Calculations on Rb2TeS2 [Cmc21, #36] with PBEsol yield an enthalpy of formation of -0.84 eV atom⁻¹.
Calculations on PdAuNb [Cmme, #67] with optB88-vdW (remark: doubtful: it includes the strain energy of another functional's geometry) yield an enthalpy of formation of -0.13 eV atom⁻¹.
Calculations on AlTiTa2N2 [P4/nmm, #129] with PBEsol yield an enthalpy of formation of -0.76 eV atom⁻¹.
With r2SCAN, we obtain for BeNaP [P-6m2, #187] an enthalpy of formation of -0.57 eV atom⁻¹.
With PET-OMat-S (machine-learned potential), we obtain for Ge7Sn9 [P3m1, #156] an enthalpy of formation of 0.04 eV atom⁻¹.
Calculations on LuCsSTe [R3m, #160] with PET-OMat-S (machine-learned potential) yield an enthalpy of formation of -1.54 eV atom⁻¹.
With SCAN+rVV10, we obtain for La3AsO6 [R-3, #148] an enthalpy of formation of -3.10 eV atom⁻¹.
With r2SCAN, we obtain for Ag2SbAlS4 [I-4] an enthalpy of formation of -0.48 eV atom⁻¹.
Calculations on Al3Zr4 [P6/mmm, #191] with PBEsol yield an enthalpy of formation of -0.47 eV atom⁻¹.
With HSE06, we obtain for Zr2TiSi6 [C222] (remark: doubtful: it includes the strain energy of another functional's geometry) an enthalpy of formation of -0.53 eV atom⁻¹.
With MACE-MPA-0 (machine-learned potential), we obtain for AlTa2ZrC2 [P63mc, #186] an enthalpy of formation of -0.65 eV atom⁻¹.
With r2SCAN, we obtain for Ga5NAs4 [R3m, #160] an enthalpy of formation of -0.28 eV atom⁻¹.
With PET-OMat-S (machine-learned potential), we obtain for Tl2Au2Se3S [Amm2] an enthalpy of formation of -0.23 eV atom⁻¹.
With LDA, we obtain for SnPdS3 [C2/m, #12] (remark: doubtful: it includes the strain energy of another functional's geometry) an enthalpy of formation of -0.42 eV atom⁻¹.
Calculations on MgNa2GeTe4 [I-42m, #121] with PBEsol yield an enthalpy of formation of -0.58 eV atom⁻¹.
With HSE06, we obtain for BaNiGa2 [R-3m] (remark: doubtful: it includes the strain energy of another functional's geometry) an enthalpy of formation of -0.40 eV atom⁻¹.